Calculated properties

K4H2O2BrCl [Pm] by r²SCAN => E_f -1.72 eV/atom
SrCaMgPAs [Cmc21, No. 36], at 1 GPa by r²SCAN (remark: without LO-TO splitting) => highest phonon wavenumber at q = 0 (without LO–TO splitting) 347 1/cm
ZrPtCu2 [P4/mmm, No. 123] by r²SCAN => near-Fermi-level density of states (DOS, window half-width ≈ 0.2 eV) 1.029 states/eV per atom
CsBr [P63/mmc], started as wurtzite by HSE => calculated bandgap 5.06 eV [experimental value: CsBr (CsCl type, Pm-3m): band gap 7.3 eV (mostly low-temperature values)]
LaPt5P [P4/mmm] by GGA-PBEsol => E_f -0.66 eV/atom
trinickel silicide (Ni3Si) [P63/mmc, No. 194] by MACE-MPA-0 (machine-learned potential) => E_f -0.42 eV/atom [experimental value: Ni3Si (L12, Pm-3m): formation enthalpy -148.5 kJ/mol]
InGa2AlAs4 [Amm2] by PET-OMat-S (machine-learned potential) => E_f -0.32 eV/atom
CoPt2Cu3 [Cmcm, No. 63] by GGA-PBEsol => mean Pt–neighbor distance (12 nearest neighbors) 2.619 Å
YCoAl2 [Cmcm, No. 63] by MS-PBEl => near-Fermi-level density of states (DOS, window half-width ≈ 0.2 eV) 0.760 states/eV per atom
RbOsF6 [R-3m, No. 166] by GGA-PBEsol (remark: without LO-TO splitting) => highest phonon wavenumber at q = 0 (without LO–TO splitting) 666 1/cm
SnSi5C6 [P3m1, No. 156] by GGA-PBEsol => lowest zone-center optical phonon frequency (negative if imaginary) 92.13 1/cm, mean clamped-ion dielectric constant 7.631, κl,avg (300 K) 143.9 W/m·K, 300 K lattice thermal conductivity (LTC) transverse to the c axis 190.0 W/m·K, mean κ_lat of the monoisotopic crystal at T = 300 K 178.6 W/m·K, static refractive index n(0) averaged over directions 2.763
InAl2As2Sb [Cm, No. 8] by MACE-MPA-0 (machine-learned potential) => vt (polycrystal) 2.332 km s⁻¹, elastic-constant Debye temperature TD 258.2 K